DFT results

GGA-PBE gives spinel CdGa2O4 (Fd-3m) a bulk modulus K of 154 GPa.
MACE-MPA-0 (machine-learned potential) gives Co₅Fe₃ (Pm, No. 6) (remark: doubtful) a bulk modulus K of 200 GPa.
PET-OMAD-S+D3(BJ) (machine-learned potential) gives wurtzite CdSe a bulk modulus K of 56 GPa. In experiments on it, the bulk modulus is 55 GPa.
PET-OMat-S (machine-learned potential) predicts that ordered Ga₀.₂₅Sc₀.₇₅N (P4/mmm, No. 123) has a bulk modulus K of 190 GPa.
SevenNet-0 (machine-learned potential) gives O₅TiW (Pmm2, No. 25) a bulk modulus K of 151 GPa.
PET-MAD-S 1.6 (machine-learned potential) predicts that Na3Li3P2 (P3m1) has a bulk modulus K of 30 GPa.
PET-OMat-S (machine-learned potential) predicts that BiCuNiSn (P3m1, No. 156) has a bulk modulus K of 83 GPa.
PET-OMAD-S (machine-learned potential) gives CuIr (P-1, No. 2) a bulk modulus K of 217 GPa.